Simulation summary

An O atom (neighbours Ga at 1.82 Å (which has 4 O), In at 2.11 Å (5 O), In at 2.12 Å (4 O); 2.46 Å from the defect) at an O vacancy holding one H (charge 0; as H on metal; the missing O was bonded to 1 In, 1 Ga and 1 Zn; nearest metals Zn at 1.7 Å, In at 2.1 Å, Ga at 2.5 Å, Zn at 3.2 Å and Zn at 3.5 Å) in InGaZnO4 quenched into the amorphous state at 270 K ps⁻¹ was studied in HSE06 on r²SCAN geometries (remark: not checked against measurements; a learned potential made the glass; this form is never the stable one in HSE06), where its ¹⁷O Fermi contact term equals -40.9 MHz, its ¹⁷O hyperfine principal value (smallest in magnitude) equals -30.2 MHz, its principal ¹⁷O hyperfine coupling constant of intermediate magnitude equals -30.4 MHz and its ¹⁷O hyperfine coupling A_zz (largest-magnitude principal value) equals -62.1 MHz.